Simulation summary

We ran r2SCAN on Y₅PdTe₄(110) (I4/m) (13.4 Å film) and found that its average DOS within approximately ±0.2 eV of the Fermi level is 0.729 states/eV per atom.
We ran r2SCAN on Ba₂AuP (R3̄m) and found that its formation energy per atom is -1.05 eV per atom.
We ran r2SCAN on the (100) surface of KAg2VO4 (I-42m) (5.8 Å film) and found that its E_vac − E_CBM is 3.98 eV.
We ran PBEsol on Sn2HgS3 (I4/mmm) and found that its stiffness matrix element C33 is 98.77 GPa, its stiffness matrix element C44 is 10.24 GPa, its Hill-averaged Poisson ratio is 0.360, its longitudinal sound velocity vl (polycrystalline) is 3.740 km s⁻¹, its polycrystalline transverse sound velocity is 1.750 km s⁻¹ and its θD^el is 208.1 K.
We ran HISS on Au₇Zn₂Ga₂(010) (Imm2) (12.4 Å film) (remark: doubtful: it includes the strain energy of another functional's geometry) and found that its specific surface energy is 0.68 J/m2.
When Ba₂SiO₄(010) (P2₁/m) (8.5 Å film) is calculated with HSE06, the specific surface energy is 0.58 J/m2.
When neutral antisite Sb on the Pd sublattice in LaPdNiSb₂ (P4/nmm) (30-atom cell, from the pure elements) is calculated with r2SCAN, the formation energy E_f is 2.59 eV.
We ran HSE06 on TiVMo₂N₄ (P6̄m2) (remark: doubtful: it includes the strain energy of another functional's geometry) and found that its formation energy per atom is -0.90 eV per atom.
We ran SOGGA11 on Cd2Hg4Se5S (P1) and found that its atomic volume is 31.6 Å³/atom.
When K₃Rb₂AuO₂Te (P4̄m2) is calculated with r2SCAN, the conduction-band effective mass is 0.94 m₀.
We ran mBEEF on BaB₂HfO₆ (R3̄) and found that its theoretical widest DOS gap near the Fermi level EF is 5.389 eV and its theoretical E_gap (HOMO-LUMO) is 5.389 eV.
We ran HSE06 on FeCoPd₄Ni₁₀ (C2/m) and found that its largest local spin magnetic moment μ_spin is 3.301 μ_B.